[r2SCAN shifted to the HSE06 gap] F6Fr2Ge (P-3m1): absorption threshold for vertical transitions at α = 1 μm⁻¹ = 8.48 eV, computed absorption edge offset above Eg = 0.28 eV, absorption threshold for vertical transitions at α = 10 μm⁻¹ = 9.10 eV, 589 nm absorption coefficient due to k-conserving transitions = 0.00 per μm, limiting efficiency of a 0.5-micrometre-thick solar cell based on the direct absorption spectrum = 0.0 %
[r2SCAN shifted to the HSE06 gap] B2F10HYb (P2_1/m): absorption threshold for vertical transitions at α = 1 μm⁻¹ = 5.85 eV, computed absorption edge offset above Eg = 0.01 eV, absorption threshold for vertical transitions at α = 10 μm⁻¹ = 14.05 eV, 589 nm absorption coefficient due to k-conserving transitions = 0.00 per μm, limiting efficiency of a 0.5-micrometre-thick solar cell based on the direct absorption spectrum = 0.0 %